DFT results

[PBE] BiSb₃Se₂Te₄, 2D sheet, uniaxial ΔL/L_0 = +1.6% along the in-plane direction orthogonal to a shortest lattice vector: ionization energy = 4.98 eV